Computed values

formula  space group  case  theory  result  experimental value
intermetallic ScHf2Rh3  #123  -  DFT-r2SCAN  mean atomic volume 17.0 A^3/atom  -
intermetallic MoPt  #123  -  DFT-r2SCAN  calculated density 15.95 g/cm³; mean NN distance 2.706 angstrom; lattice parameter along the a axis 2.706 angstrom; cell length c 4.137 angstrom; average nearest-neighbor distance at the 12-coordinate Pt site 2.780 angstrom  MoPt (phase not stated): density 15.7 g/cm³ (approximate)
niobium cobalt germanide NbCoGe  #186  -  DFT-HSE06  heat of formation -0.32 eV/atom  -
intermetallic CoNiAgIr  #25  [010] axis strained by +1%, remaining dimensions unchanged  SevenNet-l3i5 (machine-learned potential)  softest optical mode frequency at q = 0 (negative if unstable) 66.08 cm^-1  -